First-principles data

* Hf<sub>6</sub>ZrSnO<sub>16</sub> (space group #38): LDA (remark: doubtful: it includes the strain energy of another functional's geometry) energy of mixing from Hf3ZrO8 and Hf3SnO8 in the I-42m structure 4.594 meV/atom